First-principles data

compound  symmetry  system  functional  result
Ba2Fe2Rh2SbAs3  C2  -  hybrid DFT (HSE06)  mean density of states in a window of roughly ±0.2 eV centred on E_F 0.348 states/eV per atom
Sc2NiAg  P4/mmm  -  DFT (PBEsol)  mean density of states in a window of roughly ±0.2 eV centred on E_F 0.774 states/eV per atom; Fermi-surface average of v_F 4.401 10⁵ m/s
MgIn3  I4/mmm  at the lattice parameters of TiIn3  DFT (PBEsol)  mean density of states in a window of roughly ±0.2 eV centred on E_F 0.370 states/eV per atom; Fermi-surface average of v_F 13.55 10⁵ m/s
TiPt2S3Se3  P3m1  under biaxial strain of -1.5% in the (0001) plane  rev-vdW-DF2  mean density of states in a window of roughly ±0.2 eV centred on E_F 0.138 states/eV per atom